Simulation summary

chromium monoselenide (#194)
functional: PBEsol+DMFT
theoretical band gap: 0.0 eV

Ta6InBi (#200)
functional: HSE
theoretical band gap: 0.0 eV

HgZn6Te7 (#160)
functional: HSE
theoretical band gap: 1.4 eV

C14H4S12 (#2), at a pressure of 6 GPa
functional: DD-r²SCANH
theoretical band gap: 1.7 eV

Sr4CuO5 (#87)
functional: GGA-PBEsol
theoretical band gap: 0.0 eV

Nb3Au5 (#123)
functional: PBEsol+DMFT
theoretical band gap: 0.0 eV

Hf3Ga2 (P4/mbm), +1% biaxial strain in the (001) plane
functional: HISS
theoretical band gap: 0.0 eV

BaRuAs (#129)
functional: optB88-vdW
theoretical band gap: 0.0 eV

TaCoSe5 (#63)
functional: rev-vdW-DF2
theoretical band gap: 0.0 eV

Mg3HgZn2S6 (#1), P1-type order, 50% pairs of dissimilar atoms
functional: GGA-PBEsol
theoretical band gap: 2.0 eV

MoSn3S5Se3 (#8)
functional: r²SCAN
theoretical band gap: 0.0 eV

LuTiNO2 (#74)
functional: HSE
theoretical band gap: 1.4 eV

NbTiPt6 (P4/mmm), on the lattice of NbCrPt6
functional: PBEsol+DMFT
theoretical band gap: 0.0 eV

MgAuP (#194)
functional: sX-LDA
theoretical band gap: 0.0 eV

MnNiV2O7 (#5), -4.5% [001] uniaxial strain, lateral dimensions fixed
functional: HSE
remark: not the ground state; doubtful: it relaxed to a cell whose proportions differ from the given one's by over 8%
theoretical band gap: 3.0 eV

FeTlO3 (#148), under +0.75% shear between [1-100] and [11-20]
functional: LDA
theoretical band gap: 0.0 eV